According to GGA-PBE, PtF3 (R-3) has a net magnetization of 0.00 Bohr magnetons per atom. Experimentally, it has a saturation moment per atom of 0.2 μB (LiSbF6 type, 4.2 K, magnetization vs 1/H).